Simulation summary

compound & space group & system & theory & result \\
\hline
Ti2CN & R-3m, #166 & - & r²SCAN & volumetric mass density 5.16 g/cm3; E_hull (compound itself excluded from the hull) 8 meV/atom; cohesive energy (E_coh) 6.94 eV per atom; total density of states (TDOS) at EF 0.33 per eV per atom \\
InSiS & R-3m, #166 & - & HSE06 & calculated bandgap 1.66 eV \\
LaSnO & P4/nmm, #129 & (102) surface plane & r²SCAN & surface energy σ 0.73 J/m² \\
Bi2TiO5 & Cmc21 & - & r2SCAN, from the elastic constants & compressional wave speed in the polycrystal 3.54 km/s; S-wave velocity VS of the polycrystalline aggregate 2.31 km/s; Debye temperature θD calculated from elastic constants 300 K \\
CaLaCrVO6 & Pc & - & r2SCAN+U & mean atomic volume 11.3 Å^3/atom \\
CuMg2InS4 & Pmn21, #31 & - & r2SCAN+rVV10 & volumetric mass density 3.39 g/cm3; E_hull (compound itself excluded from the hull) 44 meV/atom; cohesive energy (E_coh) 3.96 eV per atom \\
VIrBe4 & P63mc, #186 & (20-21) surface plane & r²SCAN & surface energy σ 2.73 J/m² \\
perovskite SrBiO3 & - & - & HSE06, of the electrons alone, at long wavelengths & Δn 0.051; refr. index 2.385 \\